DFT (r2SCAN) predicts that C on Al's site next to C on O's site in α-Al2O3 (R-3c) (charge -1, C1 symmetry) has a C–C bond length at the defect of 1.318 angstrom and a net integrated spin magnetization of 0 μ_B.
ωB97X-D3(BJ) gives the gas-phase oxidative addition Ru(cod)(CO)2 + NH3 → RuH(NH2)(cod)(CO)2 (cod: 1,5-cyclooctadiene) a Hirshfeld charge of Ru in the first reactant of 0.24 e, a length of the nitrogen–hydrogen bond that reacts in the second reactant of 1.01 angstrom, a N-H Mayer BO (reacting bond, reactant 2) of 1.00 and a Hirshfeld partial charge on the N atom of the second reactant of -0.33 e.
harmonic transition-state theory on rev-vdW-DF2 gives the dissociation of adsorbed HfCl$_4$ into adsorbed HfCl$_3$ and Cl on the Hf/N-terminated HfN(100) surface (remark: this method missed its lab check on barriers; the program warned about an electronic state) a log10 k$_f$(200 °C) in s⁻¹ of 0.2, a log10 k$_f$(300 °C) in s⁻¹ of 2.4, a log10 k$_f$(400 °C) in s⁻¹ of 4.0, a log10 of the reverse reaction rate per site in s⁻¹ at unit coverages and 300 °C of 8.7 and a log10 of the reactive sticking coefficient at 300 °C of 0.0.
r2SCAN on r2SCAN+rVV10 geometries predicts that a surface O atom (bonded to H and 2 Hf; 0.2 Å above the adsorbate-free surface's top heavy atom) beside reacted H2O (split into OH (on Hf) and H (on O)) on bare monoclinic HfO2(001) (coverage 0.95 per nm²) (remark: the surface is metastable, as it has a lower form; other products may be lower) has a Bader atomic charge q(O) in the electronic ground state of -1.33 e and a Bader atomic charge q(O) in the core-hole final state, hole charge counted of -0.85 e.